compound & space group & system & functional & remark & result \\
\hline
gas-phase protolysis Mo(N(CH3)2)4 + CH3OH → Mo(N(CH3)2)3(CH3O) + HN(CH3)2 & - & - & PBE0-D3(BJ)//ωB97X-D3(BJ) & the same calculation in ωB97M-V missed its lab check on activation energies & activation enthalpy at 298 K relative to the separated reactants on the singlet surface 10.6 kJ/mol \\
LuHCl & #166 & r2SCAN-optimized geometry & r2SCAN + Boltzmann transport with a constant mean free path & not checked against measurements; without dispersion, so weakly bound layers or chains may lie too far apart & three-axis average of the transverse orbital MR at a field-mean free path product of 100 T nm 0.94 %; three-axis average of the transverse orbital MR at a field-mean free path product of 1000 T nm 63 %; longitudinal orbital MR (three-axis average, field × mean free path = 100 T nm) 0.13 %; longitudinal orbital MR (three-axis average, field × mean free path = 1000 T nm) 2.0 % \\
atomic Si adsorbed on Al-terminated γ-TiAl(110) & - & - & rev-vdW-DF2 & - & shortest interfacial Si–Al bond, adsorbate Si to surface Al 2.49 Å; shortest interfacial Si–Ti bond, adsorbate Si to surface Ti 2.56 Å \\
bare NiAl(110) & - & surface Ni atom (bonded to 6 Al and 4 Ni, and to Ga of the adsorbate; 0.2 Å below the adsorbate-free surface's top heavy atom) beside intact adsorbed GaCl3, coverage 1.08 per nm² & r2SCAN ΔSCF on r2SCAN+rVV10 geometries & its lab check passed, but had no case like this; at best metastable, as a reacted form is lower & binding energy of the Ni 2p3/2 photoemission line (zero at the Fermi level, calibrated using one measured line) 853.19 eV; nickel 2p3/2 core-electron binding energy shift (ΔCEBE) from the same level in the substrate 0.32 eV; initial-state component of the Ni 2p3/2 binding energy shift with respect to the substrate line 0.29 eV; ΔBE_final(Ni 2p3/2) vs. substrate peak 0.03 eV \\
Al2Ti & Cmmm & interstitial Ti, with the a axis shorter than b & r2SCAN + dilute-defect thermodynamics & not checked against measurements & low-temperature effective formation energy at exact stoichiometry 4.33 eV \\
F occupying the oxygen site in a-InGaZnO$_{4}$ cooled from the melt at 270 K/ps & - & host O site with Ga/Zn/Zn/In neighbours originally at 1.90/1.98/2.05/2.19 Å, E$_{F}$ at CB minimum, w.r.t. ½F$_{2}$ and ½O$_{2}$ & HISS & a learned potential made the glass; not checked against measurements; one site in one model; includes a lasting rearrangement of the glass & E^f (q = -1) 0.51 eV \\
H-saturated Si(100)-2×1 (two H per dimer, one on each Si) & - & band of the C-H stretch of CH2 bonded to C and N (the lower in wavenumber of 2 such; 2 modes per cell) at the reacting site after the step Si-H* + Hf(NEtMe)4 → Si-Hf(NEtMe)3* + HNEtMe, cell area 1.2 nm² & r2SCAN+rVV10 & the product may have lower forms & harmonic vibrational frequency (intensity-weighted average) 2943 cm^-1; anharmonic vibrational frequency in the Morse approximation 2806 cm^-1; harmonic frequency ω of the deuterated analog (D for H) 2147 cm^-1 \\
bond scission of adsorbed SiBr$_{3}$N(CH$_{3}$)$_{2}$ that gives N(CH$_{3}$)$_{2}$* and SiBr$_{3}$* on Si-terminated C54-type TiSi$_{2}$(111) & - & - & harmonic transition-state theory on optB88-vdW//rev-vdW-DF2 & the same calculation in rev-vdW-DF2 missed its lab check on barriers; a lower path, on which other bonds change too, may exist; only an estimate, as no saddle converged; further bonds break past the saddle & base-10 logarithm of the forward reaction rate constant in s⁻¹ at 200 °C 1.1; base-10 logarithm of the forward reaction rate constant in s⁻¹ at 300 °C 3.1; base-10 logarithm of the forward reaction rate constant in s⁻¹ at 400 °C 4.5; log10 k$_{b}$ (s⁻¹ per site, unit coverages) at 300 °C -2.2; log10 of the reactive uptake coefficient per gas-surface collision at T = 300 °C -8.1 \\
an isolated pair of neutral N and V atoms & - & lowest electronic state found, relative to the separate atoms & scalar-relativistic Hartree-Fock & not checked against measurements & pair potential V(r) at r = 0.8 Å 63.14 eV; pair potential V(r) at r = 0.9 Å 34.88 eV; pair potential V(r) at r = 1 Å 19.40 eV; pair potential V(r) at r = 1.1 Å 10.68 eV; pair potential V(r) at r = 1.2 Å 5.743 eV; pair potential V(r) at r = 1.3 Å 3.094 eV \\
amorphous Ta$_{2}$O$_{5}$ with 4.7 OH per 100 Å² of surface & - & reaction RuCpEt(CO)2 → Ru(C5H5)Et(CO)* + CO (RuCpEt(CO)2 = dicarbonyl(cyclopentadienyl)(ethyl)ruthenium), 1.27 nm² supercell & optB88-vdW//r2SCAN+rVV10 & not checked against measurements; one patch of a glass that a learned potential made; the slab has a lower form & ΔE, separated reactants → adsorbed products 0.66 eV; reaction energy from the separated reactants to the separated products 0.92 eV; byproduct desorption energy, E$_{des}$ 0.26 eV \\
pristine Mo(110) slab & - & band of the antisymmetric C-H stretch of CH2 bonded to C and S (mixed with the antisymmetric C-H stretch of CH3 bonded to C; one mode per cell) at the reacting site after the step EtSH → SEt* + H* (EtSH dissociates at a bond to H), cell area 1.1 nm² & r2SCAN+rVV10 & the product may have lower forms & average length of the stretching bonds 1.092 Å; Cartesian spring constant between the bonded atoms along the internuclear axis 30.6 eV/Å²; band composition (share of the assigned motion) 74 % \\
gaseous Si(GeH3)F2 & - & name: difluoro(germyl)silicon & ωB97M-V//ωB97X-D3(BJ) & not checked against measurements & adiabatic electron affinity 2.21 eV \\
the gas-phase dissociative electron attachment e⁻ + InHMe → InH⁻ + CH3 & - & - & CCSD(T)//ωB97X-D3(BJ) & not checked against measurements & thermodynamic energy threshold E$_{thr}$ at 0 K 0.76 eV \\
chlorinated m-HfO$_{2}$(-111) with 9.2 Cl/nm² & - & reaction Hf* + 4 Cl* + 4 HBr(g) → Hf vacancy + HfBr4(g) + 4 HCl(g) at a top Hf atom (originally bonded to 4 O and 3 Cl), 1.31 nm² surface cell & rev-vdW-DF2//r2SCAN+rVV10 & r2SCAN+rVV10 missed its lab check on which materials etch; includes the strain of a crowded layer; may include a rearrangement of the surface & overall reaction energy per atom removed 0.82 eV \\
amorphous SiO$_{2}$ with 2.1 OSiMe3/nm² and 2.1 OH/nm² & - & band of the antisymmetric deformation of CH3 bonded to Si (18 modes per cell), cell area 1.5 nm² & rev-vdW-DF2 & not checked against measurements; one small patch, and a learned potential made the glass & out-of-plane IR intensity per cell 11 km/mol \\
Si(001)-(2×1):H with a single P atom directly beneath the reaction site & - & reaction Ge2H6(g) + H* → GeH3* + GeH4(g) (exchange with a surface group; the two bonds swap partners) at a surface Si atom, 2.36 nm² surface cell & r2SCAN+rVV10 & - & ΔE$_{ZPE}$ of adsorption, prior to reaction 0.03 eV; ZPE correction to the reaction energy, separated reactants → separated products -0.02 eV \\